formula, case, theory, remark, result
zinc blende GaN with Sr on 4.17% of the cation sites and Ti on 4.17% of the cation sites, "stress-free, one quasi-random Ga44Sr2Ti2N48 cell", PBEsol, not checked against measurements, energy referenced to the wurtzite polymorph 31.6 meV per formula unit
O vacancy near the interface in Al2O3/SiO2/Si(001), "1.4 Å into the amorphous SiO2 from interface 4, the lower (001) face of Si against SiO2, at a site bonded to 2 Si", HSE06, one site in one model; one charge is only metastable; this method missed its lab check, "ε(+1/0) − E_VBM, Si -0.55 eV; distance of the (+1/0) trap level below E_C of Si 1.68 eV; +1/0 trap level above the valence band edge of amorphous Al2O3 2.62 eV; separation between the amorphous Al2O3 conduction-band edge and the +1/0 trap level, E_C − E_t 2.82 eV; +1/0 trap level above the valence band edge of amorphous SiO2 3.10 eV; separation between the amorphous SiO2 conduction-band edge and the +1/0 trap level, E_C − E_t 4.37 eV"